When Pb-substituted In₂O₃ (Ia-3, 3.12% of In atoms replaced, dopant density 9.5×10²⁰ cm⁻³) (periodic array of neutral dopants, site beside 6 O, at the undoped r2SCAN lattice, site symmetry 2, no spin-orbit coupling) is calculated with r²SCAN (remark: not checked against measurements; another form is close in energy, and other methods may prefer it; its carriers are neither clearly free nor bound), the ΔE_VBM (doped minus undoped, host cores aligned) is -0.031 eV, the remaining spectral weight at the top of the valence band is 99 %, the Pb share of the VB edge is 0.1 %, the VB edge exchange splitting (minority spin minus majority spin) is 0.003 eV, the E_C(doped) − E_C(undoped) with the host cores aligned is -0.276 eV and the spectral weight P_Km(k) of the conduction band edge state is 87 %.

We ran r²SCAN on Cl-substituted InAs (F-43m, 3.12% Cl occupancy on the As site, 5.6×10²⁰ cm⁻³) (periodic array of neutral dopants, at the undoped r2SCAN+rVV10 lattice, site symmetry mm2, no spin-orbit coupling) (remark: not checked against measurements; the host is distorted throughout the cell) and found that its ΔE_VBM (doped minus undoped, host cores aligned) is -0.065 eV, its remaining spectral weight at the top of the valence band is 86 % and its Cl share of the VB edge is 0.6 %.

We ran r²SCAN on rutile GeO2 (P42/mnm) with Sn on 2.08% of the Ge sites (7.5×10²⁰ cm⁻³) (periodic array of neutral dopants, at the undoped r2SCAN lattice, no spin-orbit coupling) (remark: not checked against measurements) and found that its ΔE_VBM (doped minus undoped, host cores aligned) is -0.007 eV, its remaining spectral weight at the top of the valence band is 99 %, its Sn share of the VB edge is 0.0 %, its E_C(doped) − E_C(undoped) with the host cores aligned is 0.042 eV, its spectral weight P_Km(k) of the conduction band edge state is 99 % and its projection of the CBM state onto Sn is 1.0 %.

When MgZnO2 (Pmc21) with In on 6.25% of the Zn sites (1.3×10²¹ cm⁻³) (ordered alloy, periodic array of neutral dopants, at the undoped r2SCAN lattice, no spin-orbit coupling) is calculated with LAK on r2SCAN geometries (remark: not checked against measurements), the ΔE_VBM (doped minus undoped, host cores aligned) is -0.043 eV, the remaining spectral weight at the top of the valence band is 94 %, the In share of the VB edge is 0.1 %, the E_C(doped) − E_C(undoped) with the host cores aligned is -0.222 eV, the spectral weight P_Km(k) of the conduction band edge state is 96 % and the projection of the CBM state onto In is 12 %.

When InSb (F-43m) with Be on 1.56% of the In sites (2.3×10²⁰ cm⁻³) (periodic array of neutral dopants, at the undoped r2SCAN+rVV10 lattice, no spin-orbit coupling) is calculated with TASK on r2SCAN geometries (remark: not checked against measurements), the ΔE_VBM (doped minus undoped, host cores aligned) is 0.017 eV, the remaining spectral weight at the top of the valence band is 99 %, the Be share of the VB edge is 0.1 %, the E_C(doped) − E_C(undoped) with the host cores aligned is 0.032 eV, the spectral weight P_Km(k) of the conduction band edge state is 100 % and the projection of the CBM state onto Be is 0.5 %.

When γ-InSe (R3m) with Ge on 6.25% of the In sites (1.1×10²¹ cm⁻³) (bulk layered crystal, periodic array of neutral dopants, site beside 3 Se and 1 In (in its layer's upper half, along z), at the undoped r2SCAN+rVV10 lattice, site symmetry 3m, no spin-orbit coupling) is calculated with LAK on r2SCAN+rVV10 geometries (remark: not checked against measurements; another form is close in energy, and other methods may prefer it; its carriers are neither clearly free nor bound), the ΔE_VBM (doped minus undoped, host cores aligned) is -0.039 eV, the remaining spectral weight at the top of the valence band is 99 %, the Ge share of the VB edge is 1.2 % and the VB edge exchange splitting (minority spin minus majority spin) is 0.020 eV.

We ran LAK on r2SCAN geometries on ZnO (space group P63mc) with 1.39% Pb occupancy of the Zn sites (5.9×10²⁰ Pb atoms per cm³) (periodic array of neutral dopants, at the undoped r2SCAN lattice, no spin-orbit coupling) (remark: not checked against measurements) and found that its ΔE_VBM (doped minus undoped, host cores aligned) is 0.005 eV, its remaining spectral weight at the top of the valence band is 97 % and its Pb share of the VB edge is 0.0 %.

We ran LAK on r2SCAN geometries on Ti-doped β-Ga₂O₃ (C2/m, 1.67% of Ga sites substituted, 6.3×10²⁰ cm⁻³) (periodic array of neutral dopants, site beside 6 O, at the undoped r2SCAN lattice, no spin-orbit coupling) (remark: not checked against measurements; dopant states pin the Fermi level, so the carrier count is an estimate) and found that its ΔE_VBM (doped minus undoped, host cores aligned) is -0.009 eV, its remaining spectral weight at the top of the valence band is 100 %, its Ti share of the VB edge is 0.0 %, its VB edge exchange splitting (minority spin minus majority spin) is -0.001 eV, its E_C(doped) − E_C(undoped) with the host cores aligned is 0.047 eV and its spectral weight P_Km(k) of the conduction band edge state is 95 %.

When heavily germanium-doped BAs (F-43m, 1.1×10²¹ dopant atoms/cm³ on 3.12% of the boron sites) (periodic array of neutral dopants, at the undoped r2SCAN lattice, no spin-orbit coupling) is calculated with HSE06 on r2SCAN geometries (remark: not checked against measurements), the ΔE_VBM (doped minus undoped, host cores aligned) is -0.027 eV, the remaining spectral weight at the top of the valence band is 99 %, the Ge share of the VB edge is 2.0 %, the E_C(doped) − E_C(undoped) with the host cores aligned is -0.131 eV, the spectral weight P_Km(k) of the conduction band edge state is 98 % and the projection of the CBM state onto Ge is 5.2 %.

When MgZnO2 (Pmc21) with In on 12.5% of the Mg sites (2.6×10²¹ cm⁻³) (ordered alloy, periodic array of neutral dopants, at the undoped r2SCAN lattice, no spin-orbit coupling) is calculated with HSE06 on r2SCAN geometries (remark: not checked against measurements), the ΔE_VBM (doped minus undoped, host cores aligned) is -0.084 eV, the remaining spectral weight at the top of the valence band is 97 %, the In share of the VB edge is 0.6 %, the E_C(doped) − E_C(undoped) with the host cores aligned is -0.761 eV, the spectral weight P_Km(k) of the conduction band edge state is 92 % and the projection of the CBM state onto In is 16 %.

We ran HSE06 on r2SCAN+rVV10 geometries on R3m γ-InSe with 6.25% Si_In (Si concentration 1.1×10²¹ cm⁻³) (bulk layered crystal, periodic array of neutral dopants, site beside 3 Se and 1 In (in its layer's upper half, along z), at the undoped r2SCAN+rVV10 lattice, site symmetry 3m, no spin-orbit coupling) (remark: not checked against measurements; another form is close in energy, and other methods may prefer it) and found that its ΔE_VBM (doped minus undoped, host cores aligned) is -0.090 eV, its remaining spectral weight at the top of the valence band is 96 %, its Si share of the VB edge is 0.9 %, its E_C(doped) − E_C(undoped) with the host cores aligned is -0.432 eV, its spectral weight P_Km(k) of the conduction band edge state is 63 % and its projection of the CBM state onto Si is 12 %.

When heavily magnesium-doped AlSb (F-43m, 1.1×10²¹ dopant atoms/cm³ on 6.25% of the aluminum sites) (periodic array of neutral dopants, at the undoped r2SCAN+rVV10 lattice, no spin-orbit coupling) is calculated with TASK on r2SCAN geometries (remark: not checked against measurements), the ΔE_VBM (doped minus undoped, host cores aligned) is 0.104 eV, the remaining spectral weight at the top of the valence band is 96 %, the Mg share of the VB edge is 0.6 %, the E_C(doped) − E_C(undoped) with the host cores aligned is 0.088 eV, the spectral weight P_Km(k) of the conduction band edge state is 97 % and the projection of the CBM state onto Mg is 0.5 %.

When InAs (F-43m) with F on 3.12% of the As sites (5.6×10²⁰ cm⁻³) (periodic array of neutral dopants, at the undoped r2SCAN+rVV10 lattice, site symmetry mm2, no spin-orbit coupling) is calculated with r²SCAN (remark: not checked against measurements), the ΔE_VBM (doped minus undoped, host cores aligned) is -0.081 eV, the remaining spectral weight at the top of the valence band is 85 %, the F share of the VB edge is 0.3 %, the E_C(doped) − E_C(undoped) with the host cores aligned is 0.326 eV, the spectral weight P_Km(k) of the conduction band edge state is 68 % and the projection of the CBM state onto F is 0.4 %.

We ran r²SCAN on Ti-doped 3C-SiC (F-43m) with 3.12% of the Si sites substituted (1.5×10²¹ cm⁻³) (periodic array of neutral dopants, at the undoped r2SCAN lattice, no spin-orbit coupling) (remark: not checked against measurements) and found that its ΔE_VBM (doped minus undoped, host cores aligned) is -0.102 eV, its remaining spectral weight at the top of the valence band is 97 %, its Ti share of the VB edge is 2.6 %, its E_C(doped) − E_C(undoped) with the host cores aligned is 0.009 eV, its spectral weight P_Km(k) of the conduction band edge state is 91 % and its projection of the CBM state onto Ti is 6.5 %.

We ran LAK on r2SCAN geometries on heavily germanium-doped AlAs (F-43m, 1.4×10²¹ dopant atoms/cm³ on 6.25% of the aluminum sites) (periodic array of neutral dopants, at the undoped r2SCAN lattice, no spin-orbit coupling) (remark: not checked against measurements) and found that its ΔE_VBM (doped minus undoped, host cores aligned) is -0.030 eV, its remaining spectral weight at the top of the valence band is 99 %, its Ge share of the VB edge is 1.6 %, its VB edge exchange splitting (minority spin minus majority spin) is 0.028 eV, its E_C(doped) − E_C(undoped) with the host cores aligned is -0.051 eV and its spectral weight P_Km(k) of the conduction band edge state is 99 %.

We ran r²SCAN on zinc-doped GaAlAs₂ (P-4m2) containing 6.8×10²⁰ cm⁻³ of substitutional Zn_Al (6.25% of that sublattice) (ordered alloy, periodic array of neutral dopants, at the undoped r2SCAN lattice, no spin-orbit coupling) (remark: not checked against measurements) and found that its ΔE_VBM (doped minus undoped, host cores aligned) is 0.097 eV, its remaining spectral weight at the top of the valence band is 96 %, its Zn share of the VB edge is 2.2 %, its E_C(doped) − E_C(undoped) with the host cores aligned is 0.042 eV, its spectral weight P_Km(k) of the conduction band edge state is 99 % and its projection of the CBM state onto Zn is 0.3 %.